Calculated properties

- bare Co(0001), surface Co atom (bonded to 9 Co, and to O and C of the adsorbate; 0.1 Å above the adsorbate-free surface's top heavy atom) beside the adsorbed product of the step W(CO)5* → W(CO)4* + CO* (earlier: W(CO)6 dissociates at its bond to CO), coverage 1.19 per nm²: r2SCAN ΔSCF on r2SCAN+rVV10 geometries (remark: its lab check passed, but had no case like this; the product may have lower forms; about the mean of a spin-split line) core-level Co 2p3/2 binding-energy shift (relative to the substrate's own line) -0.10 eV, initial-state part of the Co 2p3/2 shift (relative to the substrate's own line) -0.10 eV, final-state (screening) part of the Co 2p3/2 shift (relative to the substrate's own line) 0.00 eV